Crystal  Space group  Theory  Result
C8H8B2F4  P21/c  r2SCAN+rVV10  hole mass along an axis tilted 20° from [101] 2.9 m_e; effective mass of holes in the b direction 3.9 m_e
orthorhombic perovskite SrPuO3  -  DFT-HSE06  computed minimum direct band gap 2.61 eV